HSE06's gap, shifted by Allen-Heine-Cardona theory (r2SCAN) and a learned potential's expansion (of a structure that only it relaxed) predicts that beta-lead difluoride has a band gap at 300 K using r2SCAN phonons of 4.48 eV.